We ran r2SCAN+U on Tl3CuCd2F9 [C2/m, no. 12] and found that its mean Bader charge on thallium atoms is 0.89 e, its mean Bader charge on copper atoms is 1.46 e, its mean Bader charge on cadmium atoms is 1.49 e and its mean Bader charge on fluorine atoms is -0.79 e.
We ran DFT-r2SCAN on PmHoO2Te [P21/m] and found that its mean Bader charge on promethium atoms is 2.07 e, its mean Bader charge on holmium atoms is 2.08 e, its mean Bader charge on oxygen atoms is -1.41 e and its mean Bader charge on tellurium atoms is -1.33 e.